According to r2SCAN, a tin-for-aluminum substitution in AlInSc2N4 (Pmm2, orthorhombic) (on 1 of 4 sublattice sites) has a ΔE_sub of 3.9 eV. According to r2SCAN, a gallium-for-iridium substitution in IrCdSr3O6 (R-3c, rhombohedral) (on 1 of 4 sublattice sites) (remark: doubtful: it includes the strain energy of another functional's geometry) has a ΔE_sub of -2.8 eV. At the PBE level, a bismuth-for-sulfur substitution (site 1 of 3) in ordered InSe0.25S0.75 (Pm, monoclinic) (on 1 of 12 sublattice sites) (remark: doubtful: it includes the strain energy of another functional's geometry) shows a ΔE_sub of 2.4 eV. According to PBEsol, a phosphorus-for-oxygen substitution (next to 1 Ti) in ordered Hf0.5Ti0.5O2 (P2_1/m, monoclinic) (on 1 of 32 sublattice sites) (remark: doubtful) has a ΔE_sub of 6.5 eV. At the PET-OMat-S (machine-learned potential) level, Co substituting for Fe in BaFe2Al9 (P6/mmm) (1 in 4) shows a ΔE_sub of -0.7 eV. At the r2SCAN level, a bismuth-for-germanium substitution (site 2 of 2) in ZrGe3O8 (Immm, orthorhombic) (on 1 of 6 sublattice sites) shows a ΔE_sub of 3.7 eV. According to PBEsol, an arsenic-for-selenium substitution in ordered Sb2Se0.5S2.5 (P2_1/m, monoclinic) (on 1 of 4 sublattice sites) has a ΔE_sub of 1.4 eV. According to PBE, an iron-for-gallium substitution (site 2 of 2) in Ga2In2As3Sb (R3m, rhombohedral) (on 1 of 8 sublattice sites) (remark: doubtful: it includes the strain energy of another functional's geometry) has a ΔE_sub of 1.9 eV.